Computed values

Within PET-MAD-S 1.6 (machine-learned potential), AgZn2InS4 (space group No. 121) is found to have a modulus of rigidity (Hill average) of 21.36 GPa, a VRH-averaged elastic modulus E of 57.77 GPa, an elastic stiffness coefficient c11 of 80.17 GPa, an elastic stiffness coefficient c12 of 55.81 GPa, an elastic stiffness coefficient c13 of 57.34 GPa and an elastic stiffness coefficient c33 of 85.79 GPa. Within DFT-LDA, MgCdPt2In2 (space group No. 115) ((001) biaxial strain, ε = -1%) is found to have a density of states within about 0.2 eV of the Fermi energy of 0.406 states/eV per atom.